First-principles data

According to DFT-r2SCAN, the F–Ti complex (F_i–Ti_Hf) in monoclinic HfO2 (lowest formation energy configuration for each q) (remark: the supercell may bias an open shell's anisotropy; not checked against measurements) has a lowest principal value of the elastic dipole (positive if it expands the crystal) (charge -2, Fermi level at the valence band top) of -1.3 eV, a middle principal value of the elastic dipole (positive if it expands the crystal) (charge -2, Fermi level at the valence band top) of 2.5 eV and a highest principal value of the elastic dipole (positive if it expands the crystal) (charge -2, Fermi level at the valence band top) of 6.1 eV.
According to DFT-PBEsol, a Ga interstitial in theta-Al2O3 (C2/m) (in the energetically most favorable arrangement on its migration route) (remark: a rival form or path lies close; not checked against measurements) has a lowest principal value of the elastic dipole (positive if it expands the crystal) (charge +1, Fermi level at the valence band top) of 13.8 eV, a middle principal value of the elastic dipole (positive if it expands the crystal) (charge +1, Fermi level at the valence band top) of 24.2 eV and a highest principal value of the elastic dipole (positive if it expands the crystal) (charge +1, Fermi level at the valence band top) of 37.5 eV.
At the DD-r2SCAN level, a Na substitutional on Ga in GaN (lowest formation energy configuration for each q) (remark: not checked against measurements) shows a lowest principal value of the elastic dipole (positive if it expands the crystal) (charge 0) of 10.9 eV, a middle principal value of the elastic dipole (positive if it expands the crystal) (charge 0) of 11.3 eV and a highest principal value of the elastic dipole (positive if it expands the crystal) (charge 0) of 11.7 eV.
According to DFT-r2SCAN, an Au interstitial in AlN (in the energetically most favorable arrangement on its migration route) (remark: a rival form or path lies close; not checked against measurements) has a lowest principal value of the elastic dipole (positive if it expands the crystal) (charge -1, Fermi level at the valence band top) of 27.0 eV, a middle principal value of the elastic dipole (positive if it expands the crystal) (charge -1, Fermi level at the valence band top) of 31.1 eV and a highest principal value of the elastic dipole (positive if it expands the crystal) (charge -1, Fermi level at the valence band top) of 38.4 eV.
At the DFT-HSE06 level, a Ru substitutional on Si in 4H-SiC (lowest formation energy configuration for each q) (remark: not checked against measurements) shows a lowest principal value of the elastic dipole (positive if it expands the crystal) (charge -1, Fermi level at the valence band top) of 5.3 eV, a middle principal value of the elastic dipole (positive if it expands the crystal) (charge -1, Fermi level at the valence band top) of 5.3 eV and a highest principal value of the elastic dipole (positive if it expands the crystal) (charge -1, Fermi level at the valence band top) of 15.5 eV.
At the DD-r2SCAN level, a Mn substitutional on Ga in ZnGaInO4 (P2/m) (no cation disorder, lowest-energy defect geometry at each charge) (remark: the supercell may bias an open shell's anisotropy; not checked against measurements) shows a lowest principal value of the elastic dipole (positive if it expands the crystal) (charge -1, Fermi level at the valence band top) of 3.4 eV, a middle principal value of the elastic dipole (positive if it expands the crystal) (charge -1, Fermi level at the valence band top) of 6.9 eV and a highest principal value of the elastic dipole (positive if it expands the crystal) (charge -1, Fermi level at the valence band top) of 10.3 eV.
At the DFT-HSE06 level, a substitutional Cu impurity in Si (lowest formation energy configuration for each q) shows a lowest principal value of the elastic dipole (positive if it expands the crystal) (charge -2, Fermi level at the valence band top) of -6.4 eV, a middle principal value of the elastic dipole (positive if it expands the crystal) (charge -2, Fermi level at the valence band top) of 0.3 eV and a highest principal value of the elastic dipole (positive if it expands the crystal) (charge -2, Fermi level at the valence band top) of 0.3 eV.
According to DFT-PBEsol, a F interstitial in alpha-quartz SiO2 (in the energetically most favorable arrangement on its migration route) (remark: a rival form or path lies close; not checked against measurements) has a lowest principal value of the elastic dipole (positive if it expands the crystal) (charge -1, Fermi level at the valence band top) of -0.8 eV, a middle principal value of the elastic dipole (positive if it expands the crystal) (charge -1, Fermi level at the valence band top) of 6.1 eV and a highest principal value of the elastic dipole (positive if it expands the crystal) (charge -1, Fermi level at the valence band top) of 8.9 eV.